First-principles data

When the band of the O-H stretch of weakly hydrogen-bonded OH bonded to Si (4 modes per cell) at the reacting site before the step O-MoOCl3* + H → O-MoOCl2* + HCl (earlier: MoOCl4 binds at O-H and loses Cl as HCl) on α-cristobalite SiO2(101) with 4.9 single silanols per nm² (1.6 nm² cell) is calculated with rev-vdW-DF2 (remark: such values missed their lab check in r2SCAN+rVV10), the intensity-weighted ⟨ν̃_harm⟩ is 3620 cm^-1.